Q: What does SOGGA give for monoclinic In₂Al₃As₄Sb [Cm]?
A: The volume is 25.8 Å³/atom.

Task: estimate the DFT (PBEsol) result for tetragonal Cs₂Li₂OIBr [I4mm].
Answer: lowest optical phonon at the zone centre (negative if imaginary) -277.6 cm⁻¹, mean electronic relative permittivity 3.701, long-wavelength refractive index (mean over directions) 1.924 and birefringence (extraordinary less ordinary index) 0.112